compound & system & theory & remark & d(Zr–Ti_surf) [Å] & height relative to the topmost heavy atom of the surface before adsorption [Å] \\
\hline
bare C54-TiSi2(001) & Zr atom (in C9H17N2Zr; bonded to 2 N and 5 C, and to 2 Si and Ti of the surface) of reacted ZrCp(NMe2)3 (split into C9H17N2Zr (on Si and Ti) and C2H6N (on Ti)), coverage 0.64 per nm² & r2SCAN+rVV10 & the thin slab distorts; the surface is metastable, as it has a lower form; other products may be lower & 3.52 & 2.5 \\